First-principles data

crystal & symmetry & functional & states at the Fermi level [per eV per atom] \\
\hline
Sc$_2$MoRu$_3$ & Cmmm & r2SCAN & 0.37 \\
Zr$_{10}$GeSb$_6$ & P$\bar{3}$1m & r2SCAN & 0.59 \\
ScPTe & Pmmn & r2SCAN+rVV10 & 0.34 \\
ordered Hf$_{0.75}$Ti$_{0.25}$C & Cmmm & r2SCAN & 0.12 \\
Sr3Ca7Au4 & C2/m & r2SCAN & 0.80 \\
Sc$_2$Rh$_6$C & Fm$\bar{3}$m & r2SCAN & 0.56 \\
Y$_2$MgAg$_6$ & C2/m & r2SCAN & 0.49 \\
Hf2ZrNiPd3As4 & Pm & r2SCAN & 0.089 \\
antiperovskite manganese nickel nitride & - & r2SCAN & 0.56 \\
Ba$_2$AgAl$_4$Si$_3$ & P$\bar{4}$m2 & r2SCAN & 0.31 \\
BaY$_3$(BO$_3$)$_4$ & R32 & r2SCAN & 0.46 \\
MoRu4Al3 & P4/mmm & r2SCAN & 0.32 \\
ordered YPd$_2$In$_{0.5}$Ga$_{1.5}$ & P$\bar{4}$m2 & r2SCAN & 0.56 \\
Ti$_2$TaPt$_5$ & Ibam & r2SCAN & 0.44 \\
Sc$_2$FeCo$_5$B$_2$ & P4/mbm & r2SCAN & 0.20 \\
ZrAgSn$_2$ & P4/nmm & r2SCAN & 0.47 \\